Calculated properties

## tetragonal MgCd2HgS4 in I-42m, As atom occupying a S lattice site, site fraction 1/16
DFT (PBEsol) results
remark: doubtful
net spin magnetic moment per cell: 0.333 μ_B
largest local magnetic moment (spin contribution): 0.097 μ_B

## Cr3GaC2 in P63/mmc, Mo substituting for Cr (6-fold site), 1 in 24
r2SCAN meta-GGA results
remark: doubtful
energy of substitution: -0.2 eV

## Nb3Mo3CN5 in P3m1, neutral N vacancy (site 5 of 5), 48-atom cell
r2SCAN meta-GGA results
average outward relaxation of the first-neighbor shell around the defect: -0.027 Å
largest atomic shift in the host crystal: 0.065 Å

## triclinic Ti2Sn3S6Se4 in P-1, N atom occupying a S lattice site (next to 1 Ti), site fraction 1/12
HSE06+D3(BJ) results
near-Fermi-level density of states (DOS, window half-width ≈ 0.4 eV): 0.170 states/eV per atom

## orthorhombic ordered Sn0.375Ge0.375Si0.25 in Pmm2, Tl atom occupying a Sn lattice site (next to 4 Si), site fraction 1/12
mBEEF results
theoretical electronic gap between occupied and empty levels: 0.000 eV

## monoclinic NbW2MoS8 in Pm, two-dimensional crystal, 1L
rVV10 results
theoretical electronic band gap: 0.0 eV

## TiMo8 in I4/mmm
LDA (VWN) results
theoretical electronic band gap: 0.0 eV

## cubic Rh6Al2B in Fm-3m, In atom occupying an Al lattice site, site fraction 1/8
MACE-MPA-0 (machine-learned potential) results
energy of substitution: 0.8 eV